| compound | symmetry | case | functional | result | experiment |
|---|---|---|---|---|---|
| Mn8CoCa8Si7O32 | Cm | - | DFT-HSE06 | calculated band gap 2.20 eV | - |
| Zr5C4 (zirconium carbide) | R-3m | Sb at infinite dilution | DFT-r2SCAN | heat of solution of Sb 1.76 eV; heat of solution of Sb at saturation 3.71 eV; change of volume by one atom of Sb 18.4 Å³ | - |
| ilmenite-type TiSnO3 | R-3 | - | DFT-HSE06 | calculated least direct gap 2.35 eV | - |
| ordered Sn0.25Ge0.75O2 | P3_221 | - | DFT-r2SCAN | net moment 0.00 μB/atom | - |
| Co2Ni3 | I4/mmm | - | DFT-r2SCAN | largest atomic moment 2.01 μB; magnetisation 1.29 T; size of the spin polarisation at Fermi level 63 %; lead of parallel spins over the best other order 33 meV per magnetic atom | Ni0.6Co0.4 (alloy, fcc, Fm-3m): saturation magnetisation = 1.16 T |
| EuZn2Sb2 (europium zinc antimonide) | P-3m1 | (10-11) face | r2SCAN+rVV10 | surface energy 0.50 J/m2 | - |
| Tl2SnO3 (thallium tin oxide) | Pnma | (101) face | HSE06, as a correction to r2SCAN | ionisation energy by HSE06 4.74 eV; electron affinity by HSE06 2.90 eV | - |
| Ti3B2 (titanium boride) | P4/mbm | (111) face | DFT-r2SCAN | work function 3.72 eV | - |
| TlAgS (thallium silver sulfide) | Pnma | - | DFT-HSE06 | complexity factor of the holes in HSE06 1.6; hole mass in HSE06, in the lightest direction 0.52 mₑ; hole mass in HSE06, in the heaviest direction 2.01 mₑ; least vertical distance from the holes' band to the next, near its edge, in HSE06 0.15 eV; assured complexity factor of the holes in HSE06 1.6; assured density-of-states mass of the holes in HSE06 1.02 mₑ | - |
| intermetallic Mn5Sn3 | P6_3/mcm | - | DFT-r2SCAN | bulk modulus 69 GPa | - |
| Sr2ZnUO6 (strontium zinc uranium oxide) | P2_1/c | - | DFT-r2SCAN | elongation of the equilibrium shape 1.096; flatness of the equilibrium shape 1; share of the equilibrium shape on its main form of face 25 %; mean surface energy of the equilibrium shape 0.90 J/m²; formation energy of a 5 nm particle -2.913 eV per atom; sphericity of the equilibrium shape 0.93 | - |
| Y2PdGe (yttrium palladium germanide) | Fm-3m | - | r2SCAN+rVV10 | bulk modulus 91 GPa | - |